DFT results

compound	case	method	remark	minimum P-Co distance [Å]	minimum P-Si distance [Å]	q$_{Bader}$(P solute) [e]	change in grain boundary normal expansion with respect to the clean boundary [Å]
P_Si at the Σ3 (112)[1$\bar{1}$0] STGB in fluorite-type CoSi$_{2}$	2.89 solute atoms per nm²	r²SCAN	the solute's site lies off the boundary plane	2.15	2.55	-0.50	-0.03